According to LAK, CrB-type NbB (+3% biaxial strain in the (010) plane) has a DOS within ~0.2 eV of EF of 0.223 states/eV per atom and an average electron speed at the Fermi level of 5.589 10⁵ m/s.